Computed values

Calculations on the point defect Mn_Al in wurtzite AlN (defect charge 0, total spin 2, approximate point group C3v) with HSE06 hybrid DFT yield a net spin magnetization summed over all Al sites of 0.10 electrons, a net spin magnetization summed over all Mn sites of 3.78 electrons and a net spin magnetization summed over all N sites of 0.12 electrons.
Calculations on the Hf_Al–O_i pair in corundum (Al2O3) (q = +2, S = 1/2, approximately C1 symmetry) with HSE06 hybrid DFT yield a net spin magnetization summed over all Al sites of 0.00 electrons, a net spin magnetization summed over all Hf sites of 0.00 electrons and a net spin magnetization summed over all O sites of 1.01 electrons.
Calculations on Al on Zr's site next to Ga on Hf's site in HfZrO4 (Pc) (polar orthorhombic phase, Hf and Zr in alternate (001) planes, charge -1, spin 1/2, about C1 symmetry) with DD-PBE0 on HSE06 geometries (remark: this charge is never the stable one) yield a net spin magnetization summed over all Al sites of -0.01 electrons, a net spin magnetization summed over all Ga sites of 0.00 electrons, a net spin magnetization summed over all Hf sites of 0.00 electrons, a net spin magnetization summed over all O sites of 1.02 electrons and a net spin magnetization summed over all Zr sites of -0.01 electrons.
With PBEsol on HSE06 geometries, we obtain for Al on La's site next to Y on La's site in hexagonal La2O3 (P-3m1) (charge -1, spin 1/2, about Cs symmetry) a net spin magnetization summed over all Al sites of 0.00 electrons, a net spin magnetization summed over all La sites of 0.47 electrons, a net spin magnetization summed over all O sites of 0.42 electrons and a net spin magnetization summed over all Y sites of 0.10 electrons.